First-principles data

PBEsol gives Al substituting for In in In4Ga2As5Sb (space group P2) (1 in 8) a substitution energy E_sub of -0.37 eV.
HSE06 predicts that cadmium on the aluminum site in MgAg6Al (space group P4/mmm, tetragonal) (substitution level 1/4) has a substitution energy E_sub of -0.02 eV.
MACE-MPA-0+D3(BJ) (machine-learned potential) predicts that arsenic on the sulfur site (site 2 of 2) in ordered Cd0.5Zn0.5S0.75Se0.25 (space group Fmm2, orthorhombic) (substitution level 1/12) has a substitution energy E_sub of 1.81 eV.
MACE-MPA-0 (machine-learned potential) gives tin on the aluminum site in tetragonal Pt3Al (space group P4/mbm, tetragonal) (substitution level 1/8) a substitution energy E_sub of 1.56 eV.
LDA predicts that iron on the tantalum site in TaMoS4 (space group R3m, rhombohedral) (substitution level 1/4) (remark: doubtful: it includes the strain energy of another functional's geometry) has a substitution energy E_sub of 1.39 eV.
PBEsol gives lithium on the magnesium site in Mg2Rh (space group I4/mcm, tetragonal) (substitution level 1/16) a substitution energy E_sub of 0.73 eV.
PBEsol gives barium on the lanthanum site in LaIrAl6 (space group P4/mmm, tetragonal) (substitution level 1/4) a substitution energy E_sub of 0.93 eV.
BLYP predicts that S substituting for O (3-fold site) in AgAlO2 (space group Pna21) (1 in 16) (remark: doubtful: it includes the strain energy of another functional's geometry) has a substitution energy E_sub of 2.84 eV.